{"formula": "Mg10In6Ga", "sg": "P-31m", "xc": "r²SCAN", "ε1 at 633 nm": -28, "absorptive part ε2 of the complex permittivity for 633 nm light": 18}
{"formula": "SrPtZn₂Al", "sg": "Imm2, #44", "xc": "r²SCAN", "ε1 at 633 nm": -17, "absorptive part ε2 of the complex permittivity for 633 nm light": 16}
{"formula": "TiMo₅", "sg": "Cmmm, #65", "xc": "r²SCAN", "ε1 at 633 nm": -2.8, "absorptive part ε2 of the complex permittivity for 633 nm light": 30}
{"formula": "C15 NbCr₂", "sg": "Fd3̄m, #227", "xc": "r²SCAN", "ε1 at 633 nm": 8.2, "absorptive part ε2 of the complex permittivity for 633 nm light": 48}
{"formula": "Ca₂LaAl", "sg": "P4mm, #99", "xc": "r²SCAN", "ε1 at 633 nm": -9.5, "absorptive part ε2 of the complex permittivity for 633 nm light": 12}
{"formula": "Ti₈AlC₄", "sg": "I4/m, #87", "xc": "r²SCAN", "ε1 at 633 nm": 4.7, "absorptive part ε2 of the complex permittivity for 633 nm light": 17}
{"formula": "Sc₄Ni₂PdAg", "sg": "R3̄m, #166", "xc": "r²SCAN", "ε1 at 633 nm": -0.92, "absorptive part ε2 of the complex permittivity for 633 nm light": 8.9}
{"formula": "YGeSe", "sg": "P4/nmm, #129", "xc": "r²SCAN", "ε1 at 633 nm": -1.8, "absorptive part ε2 of the complex permittivity for 633 nm light": 5.0}
{"formula": "Ta5V", "sg": "Cmcm", "xc": "r²SCAN", "ε1 at 633 nm": 6.1, "absorptive part ε2 of the complex permittivity for 633 nm light": 34}
{"formula": "FeCu₂", "sg": "I4/mmm, #139", "xc": "r²SCAN", "ε1 at 633 nm": -4.7, "absorptive part ε2 of the complex permittivity for 633 nm light": 10}
{"formula": "MgRhAg", "sg": "P3m1", "xc": "r²SCAN", "ε1 at 633 nm": -3.0, "absorptive part ε2 of the complex permittivity for 633 nm light": 19}
{"formula": "Pt₂InGe", "sg": "Pbcm, #57", "xc": "r²SCAN", "ε1 at 633 nm": -5.9, "absorptive part ε2 of the complex permittivity for 633 nm light": 11}